Calculated properties

## clean Si(001)-2×1 terminated by a monolayer of Sb, neutral C atom on Si's site, 2.36 nm² simulation cell
r2SCAN+rVV10 results
mean length of the C atom's bonds to the host (in the third atomic layer (between the dimer rows)): 2.00 Å
mean length of the C atom's bonds to the host (in the third atomic layer (under a dimer row)): 1.97 Å
mean length of the C atom's bonds to the host (in the fourth atomic layer (between the dimer rows)): 2.01 Å
mean length of the C atom's bonds to the host (in the fourth atomic layer (under a dimer row)): 1.98 Å
mean bond length ⟨d(C–host)⟩ for C at a site in the 6th atomic layer: 2.01 Å
mean length of the C atom's bonds to the host (in the ninth atomic layer): 2.01 Å

## Si(001)-(2×1):H at an in-plane strain of +1.5%, neutral C atom on Si's site, 2.44 nm² simulation cell
r2SCAN+rVV10 results
mean bond length ⟨d(C–host)⟩ for C at a site in the 6th atomic layer: 2.02 Å
mean length of the C atom's bonds to the host (in the ninth atomic layer): 2.03 Å

## H-covered (000-1) surface of GaN, neutral C atom on N's site, θ(H) = 3/4, in-plane cell area 1.05 nm²
r2SCAN+rVV10 results
remark: the polar slab has an unscreened field
mean length of the C atom's bonds to the host (in the top atomic layer (a covered site)): 1.93 Å
mean length of the C atom's bonds to the host (in the top atomic layer (a threefold site)): 1.91 Å
bond length averaged over all bonds from a third-atomic-layer C atom to the host lattice: 1.96 Å
mean length of the C atom's bonds to the host (in the fifth atomic layer): 1.97 Å

## clean Ge(001)-2×1, strained by −3.0% in its plane, neutral C atom on Ge's site, 1.20 nm² cell
r2SCAN+rVV10 results
⟨d(C–host)⟩ for the bonds of C in the top atomic layer: 1.92 Å
mean length of the C atom's bonds to the host (in the third atomic layer (between the dimer rows)): 2.07 Å
mean length of the C atom's bonds to the host (in the third atomic layer (under a dimer row)): 2.03 Å
mean length of the C atom's bonds to the host (in the fourth atomic layer (between the dimer rows)): 2.08 Å
mean length of the C atom's bonds to the host (in the fourth atomic layer (under a dimer row)): 2.04 Å
mean bond length ⟨d(C–host)⟩ for C at a site in the 6th atomic layer: 2.06 Å